Compound; Symmetry; Method; Remark; E_f [eV/atom]
MoPt3; P63/mmc; r2SCAN-L; doubtful: it includes the strain energy of another functional's geometry; -0.21
Zr2MoCu; Fm-3m; LDA; -; -0.09
Rb2NbSeBr3Cl2; Fmm2; r²SCAN; -; -1.66
Li2MgCdSb2; P-4m2; r²SCAN; -; -0.59